- low-density a-InGaZnO4 model with ρ = 4.75 g·cm⁻³, O atom (bonded to 2 In and 2 Zn; 2.76 Å from the defect) at an O vacancy holding two H (charge 0; as two H on metals; the missing O was bonded to 1 In and 3 Zn; nearest metals Zn at 1.9 Å, In at 2.0 Å, Zn at 2.1 Å, Zn at 2.9 Å and Zn at 3.1 Å): HSE06 on r2SCAN geometries (remark: such values missed their lab check; a learned potential made the glass) ¹⁷O quadrupolar coupling constant C_Q 2.41 MHz